DFT results

1. reaction Ti(CH3NCH2)(N(CH3)2)* → Ti(N(CH3)2)* + CH3NCH2* on Si/Ti-terminated Ti5Si3(0001): r2SCAN+rVV10//rev-vdW-DF2 (remark: the same calculation in rev-vdW-DF2 missed its lab check; run without spin, with rev-vdW-DF2's change with spin added; the program warned about an electronic state) activation barrier from the adsorbed reactant 0.85 eV
2. aqueous cleavage of the Zn-O bond of Zn(OH)(H2O)2-OZn(OH)(H2O)2 (a cluster model of an oxide of In, Ga, Zn or Sn, such as IGZO or ITO) by H2O2 (keeping its O-O bond), 3 further explicit waters, etchant at 1 mol/L, a path on which the metal first binds the new group: ωB97M-V/C-PCM//B3LYP-D4 (remark: this method missed its lab check; the metal has fewer neighbors than in many solids, so may react far more easily than its film; the metal may hold too few waters; ωB97M-V's barriers on metals are below measured ones; forms with a further bridge, which can be much lower, were left out) Gibbs energy barrier at 25 °C (largest rise from the reactants or any minimum reached first) 31.4 kJ/mol, log10 of the Eyring rate per bond in s⁻¹ (25 °C, 1 mol/L of etchant) 7.3
3. single magnesium adatom at the B-type step edge, with its triangular microfacet, on rhodium (111): transition-state theory on r2SCAN+rVV10 with PBEsol's prefactor (remark: this method missed its lab check on barriers; the slab's magnetism may be an artefact) rate per path of hopping on the terrace (25 °C) 7e+10 s⁻¹
4. an S vacancy with added O near the interface of amorphous SiO2 on monolayer MoS2, 1.5 Å into the monolayer MoS2 from interface 1: HISS (remark: one site in one model; a nearby site is lower; a lower state of another sort isn't counted; includes a wider rearrangement of the stack; not checked against measurements) binding energy (positive if bound) relative to a free O atom (Fermi level at the CBM of monolayer MoS2) 5.63 eV
5. Ni3Si (space group No. 221), Ar trapped at a vacancy of Si, Ar next to 12 Ni: r2SCAN Bader charge of Ar -0.18 e, Bader volume of Ar 13.3 Å³
6. amorphous InGaZnO4, Ga atom (bonded to 4 O; 3.62 Å from the defect) at an O vacancy holding one H (charge -1; as H on metal; the missing O was bonded to 3 In and 1 Zn; nearest metals In at 1.7 Å, Zn at 1.7 Å, In at 2.1 Å, In at 2.5 Å and Ga at 3.6 Å): r2SCAN (remark: not checked against measurements; a learned potential made the glass; it may ionize in a larger cell; metals trap two of the electrons, and in HSE06 such forms are almost never as stable as charge +1; without the cell's charged background, about 0.2 eV higher per unit of positive charge; with the core hole its sign may differ) initial-state Ga 1s binding-energy shift (relative to its element's mean in the defect-free film) -0.07 eV, initial-state Ga 1s binding-energy shift (relative to the same atom without the defect) 0.03 eV
7. TiO2 (space group No. 141), anatase structure, in shear on (011) along [100], other stresses relaxed: PBEsol (remark: the same calculation in r2SCAN missed its lab check) ideal shear strength (first peak of the true stress) 7.30 GPa
8. a single S adatom on Ta(110): transition-state theory on PBEsol with r2SCAN+rVV10's prefactor (remark: the same calculation in r2SCAN+rVV10 missed its lab check on barriers) rate per path of hopping in the easiest direction (25 °C) 3.1 s⁻¹, rate per path of hopping in the easiest direction (100 °C) 820 s⁻¹, rate per path of hopping in the easiest direction (250 °C) 470000 s⁻¹, rate per path of hopping in the easiest direction (400 °C) 1.6e+07 s⁻¹
9. (001) CuCl2 surface, reaction Cu(CH3COO)* + Cl* + CH3COOH(g) → Cu(CH3COO)2* + HCl(g) at a top Cu atom (originally bonded to 4 Cl), 1.67 nm² cell: rev-vdW-DF2//r2SCAN+rVV10 (remark: not checked against measurements; a lower magnetic state may exist; its electronic state is in doubt) reaction energy of the ligand's uptake 0.53 eV
10. amorphous In-Zn oxide (In:Zn = 2:1), In atom (bonded to 6 O; to 5 O without the defect; 2.61 Å from the defect) at an O vacancy holding two H (charge 0; as two H on metals; the missing O was bonded to 4 In; nearest metals In at 1.7 Å, In at 2.4 Å, In at 2.4 Å, In at 2.8 Å and Zn at 3.7 Å): LAK on r2SCAN geometries (remark: such values missed their lab check, which had only other elements; a learned potential made the glass; includes a lasting rearrangement of the glass) quadrupole coupling C_Q of ¹¹⁵In 359 MHz
11. hydroxylated wz-ZnO(0001) (5.6 μ-OH nm⁻²), N atom (bonded to 3 H, and to Zn of the surface; donating 2 H bonds to O) of intact adsorbed NH3, coverage 0.92 per nm²: HSE06 ΔSCF on r2SCAN+rVV10 geometries (remark: not checked against measurements; the slab has an unscreened polarization field; a bond of the surface opens) core-level N 1s binding-energy shift (relative to N bonded to 3 H in gaseous NH3) -2.80 eV
12. Ru(acac)3/RuAl(110) (Al/Ru-terminated), acac: acetylacetonate: detailed balance with unit sticking on optB88-vdW//rev-vdW-DF2 (remark: the same calculation in rev-vdW-DF2 missed its lab check on binding energies) log10 of the desorption rate constant in s⁻¹ (200 °C) -20.4, log10 of the desorption rate constant in s⁻¹ (300 °C) -12.9, log10 of the desorption rate constant in s⁻¹ (400 °C) -7.7
13. α-Ga2O3 (R-3c) doped with W on 3.12% of the Ga sites (1.3×10²¹ cm⁻³), periodic array of neutral dopants, at the undoped r2SCAN lattice, site symmetry 3, no spin-orbit coupling: HSE06 on r2SCAN geometries (remark: not checked against measurements) shift of the valence band edge on doping (aligned at the host's cores) -0.037 eV, spectral weight kept by the valence band edge 96 %, share of the valence band edge on W 0.1 %, spin splitting of the valence band edge (minority minus majority) 0.015 eV, shift of the conduction band edge on doping (aligned at the host's cores) 0.084 eV, spectral weight kept by the conduction band edge 98 %
14. rhombohedral perovskite LaAlO3, point defect N_O, net spin 1 μB at charge 0 and 0 μB at charge -1: HSE06 (remark: such values missed their lab check) relaxation energy (charge 0, from the geometry of charge -1) 1.01 eV, Huang Rhys factor (charge 0, from the geometry of charge -1) 27, effective phonon energy (charge 0, along the 0/-1 configuration coordinate) 30 meV, relaxation energy (charge -1, from the geometry of charge 0) 1.08 eV, Huang Rhys factor (charge -1, from the geometry of charge 0) 29, effective phonon energy (charge -1, along the 0/-1 configuration coordinate) 31 meV
15. bare TiN(111), ending in Ti, O atom (bonded to 3 Ti of the surface; one of 4 alike) of reacted RuO4 (split into Ru (on Ti) and 4 × O (on Ti)), coverage 1.08 per nm²: r2SCAN+rVV10 (remark: other products may be lower) shortest bond length O-Ti (to the surface) 1.94 Å, longest bond length O-Ti (to the surface) 1.99 Å, height above the adsorbate-free surface's top heavy atom 1.1 Å
16. the gas-phase oxidative addition Rh(CH2CHCH2)(CO) + SiHCl3 → RhH(CH2CHCH2)(SiCl3)(CO): r2SCAN-D4//ωB97X-D3(BJ) (remark: the same calculation in ωB97M-V missed its lab check on transition metals' reaction enthalpies; the bond is only partly broken in the product) reaction enthalpy at 298 K -167.6 kJ/mol
17. HF-induced splitting of SiH2(GeH3)-GeH3 (SiGe model cluster) at its Si–Ge bond under aqueous conditions, 1 further explicit water, etchant at 1 mol/L, associative path: PBE0-D3(BJ)/SMD//B3LYP-D4 (remark: this method missed its lab check; a structure keeps a stray imaginary mode) Gibbs energy of the product complex relative to the separated reactants (25 °C) -25.3 kJ/mol
18. bare Si(100), with buckled dimers (p(2×2)), band of the Si-N stretch of N bonded to two C, Hf and Si (one mode per cell) at the reacting site after the step HfCp(NMe2)3 → Hf(C5H5)(NMe2)2* + NMe2*, 1.2 nm² cell: rev-vdW-DF2 (remark: the product may have lower forms) mean length of the stretching bonds 1.888 Å
19. shorted capacitor of polar (Pca21) Hf0.5Zr0.5O2 (001) on Ti-ended TiN(111) and under Ta-ended TaN(111), 8 cation planes thick, ordered alloy, rock-salt TiN and rock-salt TaN strained to fit the film, abrupt single-domain model, polarization counted from cubic fluorite, polarized away from the top interface: r2SCAN+rVV10 (remark: not checked against measurements; an electrode reconstructed; the film became distorted at an interface) out-of-plane electric field in the film (negative if it opposes the polarization) -3.8 MV/cm
20. clean (110) surface of molybdenum, C atom (in C8H20N2Si; bonded to H, N and C, and to 3 Mo of the surface) of reacted SiH2(NEt2)2 (split into C8H21N2Si (on Mo) and H (on Mo)), coverage 0.65 per nm²: PBEsol ΔSCF on r2SCAN+rVV10 geometries (remark: its lab check passed, but had no case like this; other products may be lower) core-level C 1s binding energy (from the Fermi level, calibrated to one measured line) 285.38 eV
21. amorphous In-Ga-O with In:Ga = 1:5, O atom (bonded to 1 In and 2 Ga; 3.74 Å from the defect) at interstitial H (charge -1; as a hydroxyl; nearest metals Ga at 2.4 Å, Ga at 2.7 Å, In at 2.7 Å, Ga at 2.8 Å and In at 3.2 Å): LAK on r2SCAN geometries (remark: such values missed their lab check; a learned potential made the glass; it may ionize in a larger cell; metals trap two of the electrons, and in HSE06 such forms are almost never as stable as charge +1) quadrupole coupling C_Q of ¹⁷O 5.51 MHz
22. amorphous HfO2 with 6.7 F atoms/nm², surface O atom (bonded to H and 3 Hf; 3.3 Å below the adsorbate-free surface's top heavy atom) beside reacted HCl (split into Cl (on Hf) and H (on O)), coverage 0.84 per nm²: r2SCAN+rVV10 (remark: one small patch, and a learned potential made the glass; the surface is metastable, as it has a lower form; other products may be lower) bond length O-H 0.97 Å, shortest bond length O-Hf 2.21 Å, longest bond length O-Hf 2.42 Å
23. Ni (space group Fm-3m), in tension along [100], other stresses relaxed: PBEsol (remark: not checked against measurements; in PBEsol an instability sets in before the peak) engineering tensile strain at the peak stress 37.5 %
24. Nb4N3 (space group No. 139), neutral point defect V_Nb, the lowest of the inequivalent Nb sites, removed Nb referred to the pure element: PBEsol on rescaled r2SCAN geometries (remark: not checked against measurements) formation energy 2.0 eV